Simulation summary

Task: estimate the r²SCAN+rVV10 result for ZrPtGe$_2$Si$_2$ (No. 5).
Answer: N(E) within ~0.2 eV of E$_F$ 0.480 states/eV per atom

Q: What does DFT-PBE give for Hf$_2$ZrMoC$_4$ (No. 12) (+3% [100]/[010] shear strain)?
A: The avg. NN distance r$_{NN}$ is 2.244 angstrom, the minimum first-shell coordination distance d$_{min}$ of Hf is 2.273 angstrom and the maximum first-shell bond length around hafnium is 2.344 angstrom.